monoclinic AlO4W (C2/m, no. 12), Mg dopant on a W site (MgW), 25% Mg doping
functional: rev-vdW-DF2
remark: doubtful
total spin magnetic moment of the cell: 0.443 Bohr magnetons
largest on-site spin moment: 0.086 Bohr magnetons

Mg2Pt6B (P4/mmm), neutral Pt vacancy (14-fold site), 36-atom cell
functional: r2SCAN meta-GGA
N(E) within ~0.4 eV of E_F: 0.487 states/eV per atom

tetragonal ordered BeSe0.5Te0.5 (110) (I-42d, no. 122), 7.6 Å slab
functional: r2SCAN meta-GGA
ionization energy: 5.91 eV

Zn4Se3Te (I-42m), neutral Te interstitial, 32-atom cell, from the pure elements
functional: PET-OMat-S (machine-learned potential)
ΔE_f: 2.63 eV

tetragonal In3N6Sc2Y (P4mm, no. 99), neutral Sc-site vacancy (VSc) (site 1 of 2), 48-atom host supercell, chemical potentials taken from the elemental phases
functional: DFT-LDA
remark: doubtful: it includes the strain energy of another functional's geometry
ΔE_f: 9.71 eV

monoclinic ordered Sn0.5Si0.4Ge0.1 (Cm, no. 8)
functional: AM05
remark: doubtful: it includes the strain energy of another functional's geometry
enthalpy of mixing ΔH_mix from the Cm end members SnGe and SnSi: 7.914 meV/atom

orthorhombic CdHg4SeTe4 (010) (Imm2, no. 44), 4.6 Å slab
functional: PET-OMAD-S+D3(BJ) (machine-learned potential)
specific surface energy: 0.36 J/m²

monoclinic ordered HfS0.5Se1.5 (P2_1/m, no. 11), two-dimensional (2D) nanosheet, 2-layer
functional: TASK
hole eff. mass (directional harmonic avg.): 0.242 m0